NbVO2F4 (Imm2) by the learned potential PET-OMATPES, at its own relaxed structure and not DFT's -> MLIP-relaxed volume 15.11 Å³/atom, formation energy ΔEf with structures relaxed and evaluated by a machine-learned interatomic potential -3.060 eV/atom, ΔE_MLIP vs. competing phases (all phases MLIP-relaxed) 9 meV per atom
CsWMoCl7 (P21) by r²SCAN+U+rVV10 -> magnetization M 0.00 μ_B/atom
bromine nitrate (P21/m) by r²SCAN+D4 -> E_form -0.07 eV/atom
EuRu2P2 (I4/mmm) by r2SCAN -> maximum atomic magnetic moment μ_max 6.79 μB, μ0M 0.92 T, absolute spin polarisation at the Fermi level 34 %, E(lowest non-FM order) − E(FM) 7 meV per magnetic atom
Na6TaNbSe8 (P-4) by HSE06 -> calculated band gap Eg 2.27 eV
CeCo2Ni2Si (Amm2) by r2SCAN -> V/N 13.9 Å³/atom
SbSI3Cl6 (R-3m) by r²SCAN+D4 -> E_form -0.40 eV/atom
YRh3 (P63/mmc) by r2SCAN -> magnetization M 0.00 μ_B/atom